DFT results

At the r2SCAN level, La3ZnCd (space group Cmcm) shows an average distance between Cd and its 8 nearest neighbours of 3.316 Å.
At the r2SCAN level, La2Au4Zn3Cd (space group C222) shows an average distance between Cd and its 8 nearest neighbours of 2.857 Å.